| formula | space group | system | functional | remark | result |
|---|---|---|---|---|---|
| ordered Hg0.25Cd0.75S | Cm, #8 | on the lattice of HgZn3S4 | PBE | - | mean distance to the closest neighbouring atom 2.420 Å; average Cd-site bond length (4 nearest neighbors) 2.459 Å |
| ruthenium diphosphide | Pnnm, #58 | on the lattice of FeP2 | PBEsol | - | mean distance to the closest neighbouring atom 2.152 Å; average Ru-site bond length (6 nearest neighbors) 2.249 Å |
| Ta2Cr3NbC6 | Pmmm | +1.5% uniaxial strain along [010], other dimensions held | PBEsol | - | mean distance to the closest neighbouring atom 2.158 Å; distance from niobium to the closest atom in its first coordination shell 2.169 Å; maximum first-shell bond length around niobium 2.177 Å |
| InGaO3 | R-3 | +1.6% biaxial strain in the (0001) plane, other dimensions held | PBEsol | - | mean distance to the closest neighbouring atom 2.013 Å; distance from oxygen to the closest atom in its first coordination shell 1.983 Å; maximum first-shell bond length around oxygen 2.296 Å |
| ordered W0.5Mo0.5 | Cmmm, #65 | +1.5% uniaxial strain along [001], other dimensions held | PBEsol | - | mean distance to the closest neighbouring atom 2.720 Å; distance from tungsten to the closest atom in its first coordination shell 2.720 Å; maximum first-shell bond length around tungsten 2.753 Å |
| Sn2SSe2Te | P-3m1 | on the lattice of Mo2SSe2Te | PBE+D3(BJ) | - | mean distance to the closest neighbouring atom 2.699 Å; average Sn-site bond length (6 nearest neighbors) 2.822 Å |
| rutile iron(II) fluoride | - | +2% biaxial strain in the (001) plane, other dimensions held | r2SCAN | doubtful | mean distance to the closest neighbouring atom 2.002 Å; distance from iron to the closest atom in its first coordination shell 2.001 Å |
| WMoS2Se2 | Pm, #6 | -1.5% biaxial strain in the (001) plane, other dimensions held | PBE+D3(BJ) | - | mean distance to the closest neighbouring atom 2.434 Å; distance from molybdenum to the closest atom in its first coordination shell 2.391 Å; maximum first-shell bond length around molybdenum 2.521 Å |
| CoAuInBi | Pmn2_1, #31 | +4.5% shear strain between [001] and [010] | r2SCAN | - | mean distance to the closest neighbouring atom 2.647 Å; distance from gold to the closest atom in its first coordination shell 2.718 Å; maximum first-shell bond length around gold 3.524 Å |
| GdLaAg4Sn4 | P4mm, #99 | +2% biaxial strain in the (110) plane, other dimensions held | PBEsol | - | mean distance to the closest neighbouring atom 2.855 Å; distance from silver to the closest atom in its first coordination shell 2.639 Å; maximum first-shell bond length around silver 2.845 Å |
| hafnium disulfide | - | two-dimensional (2D) nanosheet | PBE | - | mean distance to the closest neighbouring atom 2.558 Å; out-of-plane distance between the outermost atoms 2.896 Å; lattice constant a 3.652 Å; average S-site bond length (3 nearest neighbors) 2.558 Å |
| zinc-blende Si0.5Ge0.5 | - | +1.5% biaxial strain in the (001) plane, other dimensions held | PBEsol | - | mean distance to the closest neighbouring atom 2.422 Å; distance from silicon to the closest atom in its first coordination shell 2.422 Å; maximum first-shell bond length around silicon 2.422 Å |